r2SCAN on r2SCAN+rVV10 geometries predicts that a surface Ti atom (bonded to 3 O, and to O of the adsorbate; 0.7 Å above the adsorbate-free surface's top heavy atom) beside reacted N2O (split into N2 (with no bond to the surface) and O (on Ti)) on fully oxygen-covered TiN(111), with the O adatoms extending the N sublattice and a third of them carrying H (adsorbate coverage of 1.08 per nm²) (remark: an idealized termination; other products may be lower) has a Bader charge of Ti (ground state) of 2.13 e and a Bader charge of Ti (with the core hole, counting its charge) of 1.86 e.

LAK on r2SCAN geometries predicts that an O atom (bonded to 2 In and 1 Ga; 3.44 Å from the defect) at interstitial H (charge +1; as a hydroxyl; nearest metals Zn at 2.2 Å, Ga at 2.4 Å, In at 2.7 Å, Ga at 2.8 Å and In at 2.9 Å) in amorphous InGaZnO4 (remark: such values missed their lab check; a learned potential made the glass) has a quadrupole coupling C_Q of ¹⁷O of 5.49 MHz.

r2SCAN+rVV10 gives Ga-doped puckered SnS monolayer, Ga on the Sn sublattice, free-standing (remark: one charge is never the lowest in HSE06 (negative U); such values missed their lab check) a transition level above valence band (+1/0) of 0.96 eV, a transition level below conduction band (+1/0) of 0.91 eV, a transition level relative to the vacuum level (+1/0) of -3.99 eV, a transition level above valence band (0/-1) of 1.02 eV, a transition level below conduction band (0/-1) of 0.85 eV and a transition level relative to the vacuum level (0/-1) of -3.94 eV.

DFT-r2SCAN predicts that the Ag_Cu–Cl_Cu defect pair in copper (Cu) (space group Fm3̄m) (108-atom host supercell) has a Ag-Cl distance (in the most stable configuration found) of 2.82 Å.

DFT-HSE06 gives Asᵢ in cubic dysprosium oxide (remark: a lower state may be missing; this method missed its lab check) a highest stable charge of 5 e and a lowest stable charge of -3 e.

CCSD(T)//ωB97X-D3(BJ) gives the gas-phase dissociation GaMe(OAc) → Ga(OAc) + CH3 (remark: not checked against measurements) a bond dissociation energy at 0 K of 1.05 eV.

r2SCAN+rVV10 with PBEsol's Born charges and ε∞ gives rutile TiO₂ with 2 Sc_Ti and 1 V_O per 8-f.u. cell (coherent (101) epitaxy on IrO₂, most stable of the configurations tested, P1, ideal rutile setting, single-domain state at 0 K, strain held fixed) (remark: this method missed its lab check; undoped rutile TiO2 comes out much too soft) a mean static permittivity of 36.9, a static permittivity normal to the film of 42.0, a static permittivity along a of 36.6, a static permittivity along b of 34.1 and a static permittivity along c of 39.9.

PBE0-D3(BJ) predicts that gaseous Fe(CO)4(thf) (thf: tetrahydrofuran) has a shortest Fe-C distance (centre to ligand) of 1.749 Å, a longest Fe-C distance (centre to ligand) of 1.792 Å, a Fe-O distance (centre to ligand) of 2.063 Å, an intrinsic atomic orbital charge on the central Fe of 0.57 e and a Bader charge on the central Fe of 0.80 e.

DFT-r2SCAN gives an O atom (bonded to 3 Ga; 3.65 Å from the defect) at an O vacancy (charge +2; the missing O was bonded to 3 Ga; nearest metals Ga at 1.9 Å, Ga at 2.1 Å, Ga at 2.3 Å, Ga at 3.0 Å and Ga at 3.1 Å) in non-crystalline Ga₂O₃ (remark: such values missed their lab check; a learned potential made the glass; includes a lasting rearrangement of the glass) a quadrupole coupling C_Q of ¹⁷O of 5.22 MHz and a field-gradient asymmetry η of 0.22.

ωB97M-V/SMD//B3LYP-D4 gives the breaking of the silicon-silicon bond in SiH₂(OH)-SiH₂F (a molecular model of silicon) by liquid water (+3 explicit H2O, pure H2O, associative) (remark: this method missed its lab check) a Gibbs energy of the reactant complex relative to the separated reactants (25 °C) of 13.0 kJ/mol, a Gibbs energy of the first transition state relative to the separated reactants (Si-O forms and 2 H transfers, 25 °C) of 76.4 kJ/mol, a Gibbs energy of the intermediate relative to the separated reactants (adduct, 25 °C) of 70.7 kJ/mol, a Gibbs energy of the second transition state relative to the separated reactants (Si-Si breaks and 2 H transfers, 25 °C) of 99.5 kJ/mol and a Gibbs energy of the product complex relative to the separated reactants (25 °C) of -106.1 kJ/mol.

rev-vdW-DF2 gives Hacac adsorbed on Co/Si-terminated CoSi(100) (Hacac: acetylacetone (enol)) a zero-point energy change on adsorption of 0.01 eV, a net Bader charge on the adsorbate of -0.73 e, a work function change on adsorption (one adsorbate per 1.17 nm²) of -0.62 eV and a highest harmonic wavenumber of the adsorbate of 3077 cm-1.

r2SCAN+rVV10 predicts that the band of the symmetric C-H stretch of CH3 bonded to Al and Si (one mode per cell) at the reacting site after the step SiMe3(NMe2) → SiMe3* + NMe2* on bare AlN(10-10) (0.9 nm² supercell) (remark: the product may have lower forms) has a harmonic wavenumber of 2927 cm-1, an anharmonic wavenumber (Morse estimate) of 2795 cm-1 and a harmonic wavenumber with D in place of H of 2115 cm-1.

transition-state theory on optB88-vdW//r2SCAN+rVV10 (no better than guessing on published processes) gives the initial uptake of (2,4-dimethylpentadienyl)(ethylcyclopentadienyl)ruthenium with no inhibitor on bare Ru(0001) surface relative to the β-Si₃N₄(0001) surface with OH and NH densities of 6.0 and 6.0 nm⁻² (at 10 Pa precursor) (remark: r2SCAN+rVV10 missed its lab check on sticking probabilities; first steps on ideal surfaces, not a film's selectivity; the slab has a lower form; this approach missed its lab check on selectivity; uptake on Ru(0001) may be too high) a log10 of the uptake rate on Ru(0001) over that on hydroxylated Si3N4 (150 °C) of 9.7, a log10 of the uptake rate on Ru(0001) over that on hydroxylated Si3N4 (250 °C) of 7.5 and a log10 of the uptake rate on Ru(0001) over that on hydroxylated Si3N4 (350 °C) of 6.0.

DFT-r2SCAN predicts that an O atom (bonded to 3 In and 1 Ga; to 1 In, 1 Ga and 1 Zn without the defect; 2.53 Å from the defect) at an O vacancy holding two H (charge 0; as two H on metals; the missing O was bonded to 2 In, 1 Ga and 1 Zn; nearest metals Zn at 1.9 Å, In at 2.2 Å, Ga at 2.3 Å, In at 2.6 Å and Zn at 3.1 Å) in In-Ga-Zn oxide (amorphous, 2:1:2 metal atomic ratio) (remark: not checked against measurements; a learned potential made the glass; includes a lasting rearrangement of the glass; with the core hole its sign may differ) has an initial-state O 1s binding-energy shift (relative to its element's mean in the defect-free film) of -0.24 eV and an initial-state O 1s binding-energy shift (relative to the same atom without the defect) of 0.10 eV.

rev-vdW-DF2 gives the band of the bend of OH bonded to Si (mixed with the rock of CH3 bonded to N; the higher in wavenumber of 2 such; one mode per cell) at the reacting site after the step O-H* + SiMe3(NMe2) → O-SiMe2(NMe2)* + CH4 on amorphous SiO₂ with a surface OH density of 4.1 nm⁻² (1.5 nm² supercell) (remark: such values missed their lab check in r2SCAN+rVV10; one small patch, and a learned potential made the glass; the product may have lower forms) a harmonic wavenumber of 1170 cm-1.

DFT-PBEsol predicts that an isolated Ru adatom on W(110) with 25% In in the top layer (remark: not checked against measurements; the added element's arrangement is assumed) has a hopping diffusion barrier in the easiest direction of 1.842 eV and a barrier for exchange with a surface atom of 2.093 eV.